Calculated properties

r²SCAN gives La3Al2O7 [I4/mmm, No. 139] a magnetization M of 0.00 μB/atom. HSE06 gives PaVO5 [Pbcm] an atomic volume of 13.3 Å³ per atom. HSE06 gives TlTiO(AsO4) [Pna21] a magnetization M of 0.00 μB/atom. Boltzmann equation in r2SCAN+U predicts that BaSrNiWO6 [F-43m, No. 216] has a coherence fraction κC/κL at 300 K (r2SCAN+U, BTE) of 18.41 % and a mean phonon Γ/ω at 300 K (r2SCAN+U BTE) of 3.82 %. Boltzmann equation in r2SCAN gives HgBeS2 [I-42d, No. 122] a relative coherence contribution to the lattice thermal conductivity at 300 K (BTE, r2SCAN) of 9.54 %, a ratio of maximum to minimum directional lattice thermal conductivity at 300 K from the Boltzmann transport equation with the r2SCAN functional of 1.20, a lowest principal lattice thermal conductivity at 300 K from the phonon Boltzmann equation with r2SCAN force constants of 1.81 W/(m·K), an average phonon linewidth-to-frequency ratio at 300 K from the Boltzmann transport equation with r2SCAN of 3.02 % and a mean κ_lat at T = 300 K obtained by solving the phonon Boltzmann equation with r2SCAN force constants of 2.04 W/(m·K). r²SCAN predicts that LiSc3S4 [Cmmm, No. 65] has a magnetization M of 0.00 μB/atom. r²SCAN gives chalcopyrite BeSiAs2 a shear modulus μ of 64 GPa and an E of 153 GPa. r²SCAN predicts that reidite (ZrSiO4) has a κL along a at 300 K (BTE, r2SCAN) of 18.24 W/(m·K), a κL along b at 300 K (r2SCAN, phonon BTE) of 18.24 W/(m·K), a c-axis phonon thermal conductivity κph at T = 300 K (Boltzmann transport equation, r²SCAN meta-GGA) of 12.13 W/(m·K), a phonon MFP at 50% of cumulative κL at 300 K from the Boltzmann transport equation with r2SCAN of 53.3 nm, a r2SCAN-BTE orientationally averaged lattice thermal conductivity at 300 K in the isotopically pure limit of 16.52 W/(m·K) and a four-phonon scattering fraction for heat-carrying modes at 300 K from the Boltzmann transport equation with r2SCAN of 1.9 %. When ZrSiO4 (zircon, I41/amd) is measured, the thermal conductivity is 0.0401 W/(cm K) (single crystal, in the basal plane, 318.7 K, natural crystal with some impurity) and the thermal conductivity is 4.8 W/(m K) (along c, 298 K). r2SCAN+U gives MgV2O6 [C2/c, No. 15] a magnetization M of 0.00 μB/atom. HSE06 with spin-orbit coupling predicts that BiSb2Te3 [P-3m1, No. 164] has an E_inv (HSE06, negative for inverted bands) of -0.46 eV, an Eg (HSE06+SOC) of 0.00 eV and a topological bandgap Eg,topo (HSE06) of 0.00 eV. r²SCAN gives Y3In5O12 [Ia-3d, No. 230] an interband spacing to the next-higher band at the electron band edge of 2.14 eV, a minimum energy spacing between the highest and second-highest valence bands near the band edge of 0.00 eV, a smallest principal effective mass of holes of 4.84 m₀, an effective hole mass mh* along the direction of largest mass of 4.84 m₀, an energy separation between the VBM and the opposite-spin valence band edge of 0.00 eV and a separation ΔE between the top valence band and the next lower band at the hole band edge of 0.00 eV. HSE06 with spin-orbit coupling gives K2LiInAs2 [Cmce, No. 64] a theoretical E_gap of 1.27 eV.